Pd2AgBi (Fm-3m)
functional: r²SCAN, from the Fermi surface
average plasma frequency ωp: 5.92 eV

AgSnF6 (P-1)
functional: Boltzmann equation in r²SCAN
remark: without scattering by spins
lattice thermal conductivity anisotropy ratio κ_max/κ_min at room temperature (BTE, r2SCAN): 2.22
smallest principal value of the lattice thermal conductivity tensor at room temperature from the Boltzmann transport equation with r²SCAN: 1.58 W/(m·K)
average κL (r2SCAN, 300 K): 2.64 W/(m·K)